Compound & Theory & Remark & 0 K thermochemical threshold energy [eV] \\
\hline
dissociative electron capture by gaseous TiClBr$_3$ to give TiBr$_3$ + Cl⁻ & CCSD(T)//ωB97X-D3(BJ) & not checked against measurements; some of this molecule's thresholds have a large triples correction & 0.49 \\